## AuRh₂Zr (space group No. 123)
r²SCAN results
mean Bader basin volume (Zr): 12.1 Å³
mean Bader basin volume (Rh): 16.7 Å³
mean Bader basin volume (Au): 18.5 Å³

## TaGaPtO₆ (space group No. 102)
r²SCAN results
electrons per atom (filled shells, Pt 5d): 7.6
band centre from the valence band top (filled shells, Pt 5d): -3.71 eV
electrons per atom (filled shells, Ga 4s): 0.5
band centre from the valence band top (filled shells, Ga 4s): -6.75 eV
electrons per atom (filled shells, Ga 4p): 0.7
band centre from the valence band top (filled shells, Ga 4p): -4.97 eV

## ScHfCu2Al4 (space group Amm2)
r²SCAN results
field gradient Vzz (Sc): -0.73 ×10²¹ V/m²
field gradient's asymmetry (Sc): 0.63
quadrupole coupling size (Sc): 3.87 MHz
highest NQR line (Sc): 0.795 MHz
field gradient Vzz (Hf): -8.44 ×10²¹ V/m²
field gradient's asymmetry (Hf): 0.62

## W₃MnLi₄O₁₂ (space group No. 3)
r2SCAN+U results
sizes of spin moments (with spin-orbit coupling, Mn): 4.13 μB